First-principles data

Compound	System	Theory	Remark	Lowest formation energy plus long-range migration barrier (charge +2) [eV]
O vacancy in low-density a-InGaZnO$_4$ (density 4.75 g/cm³)	sample #2 (168 atoms), Fermi level at the CBM, relative to ½O$_2$	HSE06	a learned potential made the glass; not checked against measurements; the highest saddle's energy is only estimated	4.77